Simulation summary

Within r2SCAN, a Si substitutional on Al (SiAl) in Ag2AlTeSe4 [P1] (1 out of 4) is found to have a substitution energy of 0.70 eV.

A neutral Rh-on-Al antisite defect (RhAl) (site 1 of 3) in Rh6CuAl5 [C2/m] (supercell size: 36 atoms) was studied in r2SCAN, where its mean outward shift of the defect site's first shell of neighbours equals 0.044 Å and its largest shift of a host atom equals 0.051 Å.

Within SCAN+rVV10, the (110) surface of Sc4CoSb [C2/c] (12.8 Å thick layer) is found to have a work function of 3.68 eV.

Within r2SCAN+rVV10, Zr5TiZn6 [Cmmm] is found to have a volume of 17.7 Å³/atom.

B5P2AsSb2 [P1] was studied in PBEsol, where its electron effective mass equals 0.29 m_e.

A neutral Ge interstitial in La2Pd3Ge5 [C2/c] (40-atom cell, from the pure elements) was studied in PET-MAD-S 1.6 (machine-learned potential), where its formation energy equals 2.84 eV.

A neutral Ba vacancy defect (VBa) in Ba2PdZn3Ga4 [P-4m2] (supercell size: 30 atoms) was studied in r2SCAN, where its mean outward shift of the defect site's first shell of neighbours equals -0.075 Å and its largest shift of a host atom equals 0.235 Å.

Within r2SCAN, a N substitutional on O (NO) (2-fold site) in WInO4 [P21/c] (1 out of 16) is found to have a density of states within about 0.4 eV of the Fermi level of 0.337 states/eV per atom.

Within DD-PBE0, ZnTe [P6422] is found to have a theoretical widest gap near the Fermi level of 0.992 eV and a theoretical gap between filled and empty levels of 0.992 eV. Experiment gives ZnTe (phase not stated) a band gap of 2.26 eV (300 K, direct; zincblende and wurtzite not distinguished).

A Co substitutional on Fe (CoFe) in CaRuFeSi2 [I-4m2] (1 out of 5) was studied in r2SCAN, where its density of states within about 0.4 eV of the Fermi level equals 0.465 states/eV per atom, its spin polarisation near the Fermi level equals -19.95 %, its net spin moment of the cell equals 8.745 μB and its largest spin moment on one atom equals 2.443 μB.

Within TASK, rock-salt SrS [Fm-3m] is found to have a theoretical smallest direct gap of 4.454 eV. In experiments on SrS (Fm-3m), the smallest direct gap is 4.83 eV (NaCl type, single crystal, 2 K, direct gap at X point).

Within PBEsol, the (001) surface of AgGaOS [P21/c] (14.6 Å film) is found to have a surface energy of 0.48 J/m2.

Within r2SCAN, Ni4Zn [I4/m] is found to have a formation energy of -0.08 eV/atom.

Pd7SeTe8 [C2/m] (intermediate pair configuration) was studied in HSE06 (remark: doubtful: it includes the strain energy of another functional's geometry), where its interaction energy of the pair (negative for attraction) equals -0.449 eV.

Al3B2P4As [Cm] was studied in HSE06, where its shortest distance between two atoms equals 1.987 Å.

TaRhCu4 [F-43m] was studied in TM, where its formation energy equals -0.14 eV/atom.